First-principles data

We ran PBEsol ΔSCF on r²SCAN+rVV10 geometries on an Al atom (in C2H6Al; bonded to 2 C, and to 2 O of the surface) of the adsorbed product of the step O-H* + AlMe3 → O-AlMe2* + CH4 on hydroxylated anatase TiO2(001) surface (4.7 terminal OH/nm²) (at a coverage of 0.78/nm²) (remark: its lab check passed, but had no case like this; the real surface's full reconstruction is left out; its calibration, in a metal, may not carry over; the product may have lower forms) and found that its Al 2p3/2 binding energy (referenced to the vacuum level of the adsorbate-free surface, calibrated to one measured line) is 78.01 eV.

We ran PBEsol ΔSCF on r²SCAN+rVV10 geometries on a surface Al atom (bonded to 6 Al, and to N of the adsorbate; 0.6 Å above the adsorbate-free surface's top heavy atom; one of 2 alike) beside intact adsorbed ZrCp(NMe2)3 on bare Al(111) (coverage 0.91 per nm²) (remark: its lab check passed, but had no case like this; partly dissociated, with a bond stretched by over 18%) and found that its Al 2p3/2 binding energy (referenced to the Fermi level, calibrated to one measured line) is 72.93 eV and its EB(Al 2p3/2) − EB(substrate Al 2p3/2) is 0.29 eV.

We ran HSE06 ΔSCF on r²SCAN+rVV10 geometries on an Al atom (in C2H6Al; bonded to 2 C, and to 2 S of the surface) of the adsorbed product of the step S-H* + AlMe3 → S-AlMe2* + CH4 on zinc-blende ZnS(110) with one H2S per outermost Zn, two thirds intact and one third as SH + H (at a coverage of 0.82/nm²) (remark: its lab check passed, but had no case like this; the surface is metastable, as it has a lower form; its calibration, in a metal, may not carry over; the product may have lower forms) and found that its Al 2p3/2 binding energy (referenced to the vacuum level of the adsorbate-free surface, calibrated to one measured line) is 77.88 eV.

When a surface Al atom (bonded to 3 N, and to O of the adsorbate; level with the adsorbate-free surface's top heavy atom; Al-N 1.79 to 1.87 Å, Al-adsorbate O 2.02 Å; one of 2 alike) beside reacted dicobalt hexacarbonyl tert-butylacetylene (rearranged) on bare AlN(10-10) (coverage 0.59 per nm²) is calculated with PBEsol ΔSCF on r²SCAN+rVV10 geometries (remark: its lab check passed, but had no case like this; its calibration, in a metal, may not carry over; other products may be lower), the Al 2p3/2 binding energy (referenced to the vacuum level of the adsorbate-free surface, calibrated to one measured line) is 78.19 eV.

When a surface Al atom (bonded to 3 O, and to C of the adsorbate; 0.2 Å below the adsorbate-free surface's top heavy atom) beside reacted GaMe3 (split into C2H6Ga (on O) and CH3 (on Al)) on bare non-crystalline Al2O3 (at a coverage of 0.90/nm²) is calculated with r²SCAN ΔSCF on r²SCAN+rVV10 geometries (remark: its lab check passed, but had no case like this; one small patch, and a learned potential made the glass; its calibration, in a metal, may not carry over; other products may be lower), the Al 2p3/2 binding energy (referenced to the vacuum level of the adsorbate-free surface, calibrated to one measured line) is 79.00 eV.

When an Al atom (bonded to C and 2 Cl, and to O of the surface) of intact adsorbed AlMeCl2 on Si(100)-(2×1), with one OH and one H on each dimer, and every OH on the same side of the row (coverage 0.85 per nm²) is calculated with PBEsol ΔSCF on r²SCAN+rVV10 geometries (remark: its lab check passed, but had no case like this; the surface is metastable, as it has a lower form; its calibration, in a metal, may not carry over), the Al 2p3/2 binding energy (referenced to the vacuum level of the adsorbate-free surface, calibrated to one measured line) is 78.66 eV.

When an Al atom (in CH4AlO; bonded to O and C, and to 2 O of the surface) of the adsorbed product of the step O-AlMe2* + H2O → O-AlMe(OH)* + CH4 (earlier: AlMe3 monomer binds at O-H and loses Me as CH4) on hydroxyl-terminated hexagonal La2O3(0001) with a surface OH density of 10.0 nm⁻² (at a coverage of 0.83/nm²) is calculated with r²SCAN ΔSCF on r²SCAN+rVV10 geometries (remark: its lab check passed, but had no case like this; one of several forms of this termination; the surface is metastable, as it has a lower form; its calibration, in a metal, may not carry over; the product may have lower forms; a little less sure, as it converged slowly), the Al 2p3/2 binding energy (referenced to the vacuum level of the adsorbate-free surface, calibrated to one measured line) is 77.00 eV.